Simulation summary

Nb3C2As (P63/mmc); r2SCAN meta-GGA; real relative permittivity (n² − k²) at 633 nm -8.2; imaginary part of the dielectric function at 633 nm 29
trigonal Y2SiBr2 (#164); r2SCAN+rVV10; number of 4d electrons per yttrium atom in filled states 1.9; number of 3p electrons per silicon atom in filled states 3.3; occupied Si 3p band centre relative to the VBM -1.28 eV; number of 4p electrons per bromine atom in filled states 5.4; occupied Br 4p band centre relative to the VBM -4.39 eV
Ba2HfIrO6 (Fm-3m); r2SCAN meta-GGA; bulk modulus B 183 GPa
trigonal Ce6TiSi2S14 (#143); r2SCAN meta-GGA; average volume per atom 22.9 Å^3/atom